DFT results

r²SCAN+rVV10 on r²SCAN geometries predicts that the recoil ejection of HfS from the surface of rearranged form of bare monoclinic HfO2(001), then modified (O replaced by S: 11.4 per nm²) (kick along the outward normal to the group HfS as a whole with ligands that it shared with its neighbours, which has 2 Hf-O, 4 Hf-S and 2 S-Hf bonds to the surface and whose Hf lies 1.36 Å below the highest atom, 1.06 nm² cell at 0 K) (remark: not checked against measurements) has an energy cost of removing a neutral HfS group with both fragment and surface held rigid of 16.07 eV.

RPBE//rev-vdW-DF2 predicts that the reaction HCOOH* → HCO* + OH* on Rh(111) precovered with 2.5 Me-amd per nm² (1.57 nm² cell, Me-amd: N,N'-dimethylacetamidinate) (remark: the barrier may be too high, as the path starts above the reactants' lowest state; any barrier to entering the layer is left out) has an energy of the activated complex relative to the reactant in the gas phase of 0.99 eV.

HSE06 on r²SCAN+rVV10 geometries predicts that hexagonal MoS2 (2H, P63/mmc) with 12.5% Ti occupancy of the Mo site (2.3×10²¹ Ti atoms/cm³) (layered bulk, neutral dopants in a periodic supercell, undoped r2SCAN+rVV10 lattice parameters, without SOC) (remark: not checked against measurements; its carriers are neither clearly free nor bound) has a doping-induced shift of the lowest level of the split conduction band edge of 0.085 eV, an unfolded spectral weight of the lowest component of the split conduction band minimum of 51 %, a ΔE of the second-lowest split CBM level (doped minus undoped) of 0.128 eV, a CB-edge spectral weight in the 2nd-lowest split level of 16 %, a shift ΔE of the third-lowest CBM-derived level upon doping of 0.264 eV and a spectral weight of the third-lowest CBM-derived level of 22 %.

r²SCAN gives C on O's site next to Ge on Al's site in alpha-Al2O3 (R-3c) (charge 0, C1 symmetry, atom: the defect's C, with 1 Ge and 3 Al as neighbours) a maximum eigenvalue of the atom's 3×3 on-site Hessian block (all other atoms frozen) of 37.9 eV/Å², an on-site force constant along the intermediate principal axis (all other atoms fixed) of 25.6 eV/Å² and a smallest eigenvalue of the on-site force-constant matrix with all other atoms held fixed of 12.1 eV/Å².

HSE06 (partly with r²SCAN force constants) + T-matrix predicts that a substitutional barium impurity at the magnesium site (Ba_{Mg}) in magnesia (MgO) (Fm-3m, #225) (charge-neutral) (remark: not checked against measurements) has a lowest resonant phonon-scattering frequency, sharp or broad, from the scattering phase shifts of 3.3 THz.

LDA + Kubo-Greenwood on PBEsol geometries predicts that Co lattice sites left vacant at random in dicobalt silicide (Co2Si) (Pnma, #62) (9% Co-site defects, equivalent to 6.2 in every 100 lattice sites, spins initialized ferromagnetically, lattice vibrations neglected, direction-averaged) (remark: may be somewhat high, as the method gives the perfect crystal a resistivity too; unreliable and perhaps mostly an artifact, as the method gives even the perfect crystal a sizable resistivity; the host has few or slow carriers, so it may be off severalfold; any ferromagnetism of this host is weak, and may not be real) has a ρ_0↑ (↑ = spin parallel to the starting moments) of 260 micro-ohm cm and a spin-down residual resistivity (spin antiparallel to the initial moments) of 270 micro-ohm cm.

LAK ΔSCF on r²SCAN geometries gives a Ta atom (bonded to 1 O at 2.02 Å and 5 N at 2.14 to 2.34 Å; bonded to the added O; 4.3 Å into the electrode from the electrode's other outer plane) at interstitial O (3.3 Å into the electrode from the electrode's outer plane) in a stack of TaN(001)/a-Al2O3/TaN(001) MIM structure with 4.8 added oxygen atoms per nm² (remark: atoms' shifts narrowly missed their lab check; one small model of the interface; the stack has a lower, rebuilt form; includes a wider rearrangement of the stack) a Ta 4f core-level shift relative to the same atom in the defect-free structure of 0.09 eV.

collision-limit rate theory on r²SCAN-D4//ωB97X-D3(BJ) predicts that the gas-phase protolysis Ni(tmeda)Cl2 + (CH3)2NNH2 → Ni(CH3N(CH3)NH)(tmeda)Cl + HCl (tmeda: tetramethylethylenediamine) (remark: the same calculation in ωB97M-V missed its lab check on rates; no saddle was found, and the real rate may be far lower; a ground state's spin is unsure) has an upper-bound log₁₀[k_∞(100 °C)/(cm³ molec⁻¹ s⁻¹)] of -27.8, an upper-bound log₁₀[k_∞(200 °C)/(cm³ molec⁻¹ s⁻¹)] of -24.3, an upper-bound log₁₀[k_∞(300 °C)/(cm³ molec⁻¹ s⁻¹)] of -22.0 and an upper-bound log₁₀[k_∞(400 °C)/(cm³ molec⁻¹ s⁻¹)] of -20.3.